Calculated properties

Q: What does r2SCAN+rVV10 give for BaCuAsS4 (I-4)?
A: The single-crystal elastic constant C16 is 0.2 GPa.

Task: estimate the DFT (r2SCAN) result for Cu6Ge (No. 166) (remark: elastically unstable).
Answer: single-crystal elastic constant C11 252 GPa, single-crystal elastic constant C12 119 GPa, single-crystal elastic constant C13 86.7 GPa, single-crystal elastic constant C33 272 GPa, single-crystal elastic constant C44 27.6 GPa and single-crystal elastic constant C14 44.5 GPa

Task: estimate the DFT (r2SCAN) result for La3Co4Zn2 (No. 12).
Answer: single-crystal elastic constant C46 2.7 GPa

Task: estimate the r2SCAN+rVV10 result for C8H10Cl2MnN4O2 (No. 15).
Answer: single-crystal elastic constant C11 20.3 GPa, single-crystal elastic constant C12 15.0 GPa, single-crystal elastic constant C13 14.3 GPa, single-crystal elastic constant C22 25.5 GPa, single-crystal elastic constant C23 12.7 GPa and single-crystal elastic constant C33 27.5 GPa